Simulation summary

With DFT (LDA), we obtain for ZrCeO2S2 [#160] a volume per atom of 17.5 Å^3/atom. Calculations on In4P3As [#24] with DFT-PBE yield a volume per atom of 27.2 Å^3/atom. Calculations on AlGa2In2Sb5 [#160] with DFT (r2SCAN) yield a volume per atom of 31.5 Å^3/atom. Calculations on Sn3Si5 [#215] with PET-MAD-S 1.6 (machine-learned potential) yield a volume per atom of 25.3 Å^3/atom.